Compound & Symmetry & Case & Theory & Surface energy per unit area [J m⁻²] \\
\hline
silver tin antimonide (AgSn$_{2}$Sb$_{3}$) & Cc & (010) facet, outermost layer AgSnSb$_{2}$, subsurface Sn$_{2}$Sb$_{2}$ & r2SCAN+rVV10 & 0.59 \\
Sr-Au-Sn compound SrAu$_{2}$Sn$_{2}$ & P4/nmm & (100) facet, outermost layer SrAu$_{2}$Sn$_{2}$, subsurface SrAu$_{2}$Sn$_{2}$ & r2SCAN meta-GGA & 0.68 \\
PbSb2O6-type SrSb$_{2}$O$_{6}$(10-10) & P-31m & outermost layer a half-occupied layer of SrO$_{2}$, subsurface Sb & r2SCAN meta-GGA & 1.33 \\
nickel chromium selenide (NiCr$_{2}$Se$_{4}$) & C2/m & (20-1) facet, outermost layer Se, subsurface Cr & r2SCAN meta-GGA & 0.45 \\
Ge(SO$_{3}$)$_{2}$(10-1) & P2$_{1}$/c & outermost layer O, subsurface O & r2SCAN meta-GGA & 0.81 \\
RbH$_{2}$PO$_{2}$(210) & Pnma & outermost layer H, subsurface O & r2SCAN meta-GGA & 0.13 \\
KDy(CO3)2 & C2/c & (110) surface, ending in O over K & r2SCAN meta-GGA & 0.55 \\
La$_{6}$N$_{3}$SeS$_{2}$(100) & C2/m & outermost layer La, subsurface NS & r2SCAN meta-GGA & 0.70 \\
nickel silicide (Ni$_{2}$Si) & P-62m & (10-10) facet, outermost layer Ni, subsurface Si, Ni and Ni$_{2}$Si & r2SCAN meta-GGA & 2.29 \\
RbLaF4 & Pnma & (100) surface, ending in half a plane of F over F & r2SCAN meta-GGA & 0.53 \\
LaYTe3 & Cmcm & (001) surface, ending in half a plane of LaTe over Te & r2SCAN+rVV10 & 0.68 \\
strontium magnesium germanide (SrMg$_{4}$Ge$_{2}$) & P4$_{2}$/mnm & (100) facet, outermost layer a half-occupied layer of Sr, subsurface Mg & r2SCAN meta-GGA & 0.92 \\
Hf$_{4}$C$_{3}$N(10-11) & R-3m & outermost layer a half-occupied layer of N, subsurface Hf & r2SCAN meta-GGA & 4.02 \\
Ti-Fe-Sn compound TiFe$_{4}$Sn & F-43m & (100) facet, outermost layer a half-occupied layer of Sn, subsurface 2 Fe & r2SCAN meta-GGA & 2.06 \\
titanium niobium carbide (TiNbC$_{2}$) & R-3m & (10-11) facet, outermost layer a half-occupied layer of Ti, subsurface C & r2SCAN meta-GGA & 3.07 \\
SrPd2As2 & I4/mmm & (103) surface, ending in Pd over As & r2SCAN meta-GGA & 0.62 \\